Calculated properties

Crystal, Functional, Remark, Activation energy (Ea) relative to the adsorbed reactant state [eV]
surface reaction CH3C_ads → CH3_ads + C_ads over Rh(100), optB88-vdW//rev-vdW-DF2, the same calculation in rev-vdW-DF2 missed its lab check, 1.19